{"compound": "Ru(dmpd)2 adsorbed on Ru(10-15) precovered with 5.9 O per nm²", "system": "1.69 nm² cell, dmpd: 2,4-dimethylpentadienyl", "method": "rev-vdW-DF2", "remark": "the layer rearranges into a higher form than its reference, and a lower one may exist; the search may have missed a lower arrangement of the layer", "adsorbate net charge from Bader charge analysis [e]": -0.27, "Δφ on adsorption [eV]": -1.36, "largest harmonic frequency of the adsorbed species [cm-1]": 3110}